Calculated properties

Q: What does DFT (r2SCAN) give for the point defect Se_{Te} (site 5 of 5) in Cd4MgTe5 (R3m) (substituted fraction x = 1/20)?
A: The ΔE_sub is -0.40 eV.

Q: What does DFT (r2SCAN) give for Mo5V2 (C2/m)?
A: The unit-cell edge length a is 9.797 Å, the cell parameter along the b axis is 3.105 Å, the cell parameter along the c axis is 6.928 Å, the volumetric mass density is 9.257 g/cm3, the average nearest-neighbor distance ⟨dNN⟩ is 2.676 Å and the conventional unit cell angle β is 98.01 deg.

Q: What does vdW-DF3-opt2 give for the point defect Pb_{Cu} in T′-lanthanum copper oxide (substituted fraction x = 1/5)?
A: The electronic DOS in a window of about ±0.4 eV centered on the Fermi energy is 0.108 states/eV per atom.

Task: estimate the r2SCAN+SOC result for a (10-10)-oriented surface of Al3PtHf3Ge2 (P-62m) (t_film = 5.9 Å).
Answer: electronic DOS in a window of about ±0.2 eV centered on the Fermi energy 0.551 states/eV per atom

Q: What does DFT (PBEsol) give for PtLa2As (Cmcm)?
A: The average volume per atom is 26.5 Å3/atom.

Q: What does EAM (force field) give for a (110)-oriented surface of Pd5Fe3 (P4/mmm) (t_film = 7.6 Å)?
A: The surface energy per unit area is 1.70 J/m2.

Task: estimate the PET-OMat-S (machine-learned potential) result for a neutral Bi vacancy in Y5Ni2Bi (Fmmm) (32-atom cell, from the pure elements).
Answer: ΔEf 2.76 eV

Q: What does r2SCAN+rVV10 give for magnesium dicarbide (MgC2) (P42/mnm)?
A: The average volume per atom is 12.6 Å3/atom.

Task: estimate the r2SCAN+SOC result for a (110)-oriented surface of InCu2Hf (Fm-3m) (t_film = 8.9 Å).
Answer: work function φ 4.60 eV

Q: What does hybrid DFT (HSE06) give for NaKRbCs3As2 (P3m1)?
A: The formation energy referenced to the P-6m2 phases of Rb4KNaAs2 and Cs4KNaAs2 is 3.303 meV per atom.

Task: estimate the r2SCAN+rVV10 result for a neutral Sn vacancy (site 3 of 5) in CdSn7O8 (Amm2) (32-atom cell, from the pure elements) (remark: doubtful: it includes the strain energy of another functional's geometry).
Answer: ΔEf 2.25 eV

Task: estimate the DFT (PBEsol) result for the point defect Bi_{i}^{0} in BiAuSr2O6 (C2/m) (50 atoms per supercell).
Answer: total spin moment ms of the cell 1 μ_B and largest local spin magnetic moment μ_spin 0.140 μ_B